With rMS-RPBEl, we obtain for the (001) face of Ti6C2O (P42/mnm) (film thickness 9.2 Å) (remark: doubtful: it includes the strain energy of another functional's geometry) an E_surf of 3.11 J m-2.
Calculations on the (010) surface of MgBe2Se3 (Cc) (17.3 Å film) with HSE yield an E_surf of 0.48 J m-2.
Calculations on the (010) surface of HgZnS2 (Pna21) (4.0 Å film) with r2SCAN+SOC (remark: doubtful: it includes the strain energy of another functional's geometry) yield an E_surf of 0.28 J m-2.
With N12, we obtain for the (11-20) face of PdCuSn2 (P-3m1) (film thickness 8.2 Å) (remark: doubtful: it includes the strain energy of another functional's geometry) an E_surf of 0.97 J m-2.
With MS0, we obtain for the (110) face of BaCu4P2 (C2/m) (film thickness 11.4 Å) (remark: doubtful: it includes the strain energy of another functional's geometry) an E_surf of 0.84 J m-2.
With r²SCAN, we obtain for the (10-11) surface of Mn3Ga4 (R-3m) (7.1 Å film) an E_surf of 1.10 J m-2.
Calculations on the (010) face of RbAgH2Br4 (I222) (film thickness 8.1 Å) with r²SCAN (remark: doubtful: the cells may differ in a second way, such as a distortion that only some of them made, so their differences needn't come from the stated change) yield an E_surf of 0.07 J m-2.
Calculations on the (110) surface of Ru4PdSi5 (P4/mmm) (8.3 Å film) with PET-OMat-S (machine-learned potential) yield an E_surf of 1.16 J m-2.
With r2SCAN+rVV10, we obtain for the (001) face of CaNiGa2 (Cmcm) (film thickness 17.2 Å) an E_surf of 1.45 J m-2.
Calculations on the (11-20) face of RaPbTeO6 (P312) (film thickness 5.5 Å) with GAM (remark: doubtful: it includes the strain energy of another functional's geometry) yield an E_surf of 0.67 J m-2.
Calculations on the (110) face of ZrAu2Al (Fm-3m) (film thickness 4.6 Å) with GGA-PBEsol yield an E_surf of 1.40 J m-2.
Calculations on the (101) surface of Ta2Pt (I4/mcm) (12.0 Å film) with HSE (remark: doubtful: it includes the strain energy of another functional's geometry) yield an E_surf of 2.81 J m-2.
Calculations on the (010) surface of Ru5Pt2 (Immm) (9.5 Å film) with HSE (remark: doubtful: it includes the strain energy of another functional's geometry) yield an E_surf of 2.98 J m-2.
With HSE, we obtain for the (100) face of KAuO2 (potassium aurate) (Cmcm) (film thickness 8.7 Å) an E_surf of 0.19 J m-2.
Calculations on the (100) face of BaPt2Zn2 (I4/mmm) (film thickness 8.6 Å) with r²SCAN yield an E_surf of 0.98 J m-2.
With HSE, we obtain for the (001) face of Ca2WO5 (C2) (film thickness 10.7 Å) an E_surf of 0.63 J m-2.